DFT results

Task: estimate the rev-vdW-DF2 result for NO-covered Ru(10-11) (surface cell area 0.93 nm²).
Answer: average adsorption energy per adsorbate at a coverage of 11.9 nm⁻² (negative if bound) -2.73 eV, average adsorption energy per adsorbate at a coverage of 13.0 nm⁻² (negative if bound) -2.64 eV and average adsorption energy per adsorbate at a coverage of 15.1 nm⁻² (negative if bound) -2.46 eV

Q: What does r2SCAN+rVV10//rev-vdW-DF2 give for an ethylbenzene adlayer on Mo(321) (1.67 nm² cell, PhEt: ethylbenzene) (remark: not checked against measurements; a forced packing, past saturation)?
A: The average adsorption energy per adsorbate at a coverage of 3.0 nm⁻² (negative if bound) is -1.88 eV.